Computed values

* Sn4OF6 in P212121, (010) surface, 10.7 Å film: HISS+SOC (remark: doubtful: it includes the strain energy of another functional's geometry) surface energy per unit area 0.09 J/m2
* La2GaTe (lanthanum gallium telluride) in Cmcm, (001) facet, slab thickness = 17.4 Å: DFT (r2SCAN) surface energy per unit area 0.86 J/m2
* SrLaTeSe in R3m, (11-20) facet, slab thickness = 11.0 Å: DFT-PBEsol surface energy per unit area 0.77 J/m2
* ScInTe2 (scandium indium telluride) in R-3m, (11-20) facet, slab thickness = 10.4 Å: hybrid DFT (HSE06) (remark: doubtful: it includes the strain energy of another functional's geometry) surface energy per unit area 0.44 J/m2
* Ru2GeSi in Fm-3m, (110) facet, slab thickness = 4.2 Å: DFT (r2SCAN) surface energy per unit area 1.63 J/m2
* intermetallic Mg2PtSn in P63/mmc, (11-20) facet, slab thickness = 11.5 Å: r2SCAN+SOC surface energy per unit area 0.89 J/m2
* ThFe2Ge2 (thorium iron germanide) in I4/mmm, (101) facet, slab thickness = 3.8 Å: hybrid DFT (HSE06) (remark: doubtful: it includes the strain energy of another functional's geometry) surface energy per unit area 0.71 J/m2
* SrNi2F6 (strontium nickel fluoride) in P-31m, (11-20) facet, slab thickness = 5.2 Å: DFT-PBEsol surface energy per unit area 0.56 J/m2
* Sc2ZnN (scandium zinc nitride) in Cmcm, (001) facet, slab thickness = 8.8 Å: DFT (r2SCAN) surface energy per unit area 1.48 J/m2
* intermetallic PdAuCu3 in C2/c, (001) facet, slab thickness = 8.7 Å: EAM (force field) surface energy per unit area 1.40 J/m2
* Au2Ag6Sb in Immm, (010) surface, 8.7 Å film: WC (remark: doubtful: it includes the strain energy of another functional's geometry) surface energy per unit area 1.16 J/m2
* cubic titanium trialuminide, (111) facet, slab thickness = 11.4 Å: EAM (force field) surface energy per unit area 0.92 J/m2
* CdZn2Se3 (cadmium zinc selenide) in P3m1, (11-20) facet, slab thickness = 4.1 Å: PET-OMAD-S (machine-learned potential) surface energy per unit area 0.29 J/m2
* intermetallic MoPt5 in P-62m, (10-10) facet, slab thickness = 8.3 Å: DFT (r2SCAN) surface energy per unit area 2.09 J/m2
* LaTiO3 (lanthanum titanium trioxide) in C2/m, (001) facet, slab thickness = 17.5 Å: hybrid DFT (HSE06) (remark: doubtful: it includes the strain energy of another functional's geometry) surface energy per unit area 1.47 J/m2
* intermetallic Y3Rh2Au3 in P-62m, (10-10) facet, slab thickness = 12.3 Å: DFT (r2SCAN) surface energy per unit area 1.53 J/m2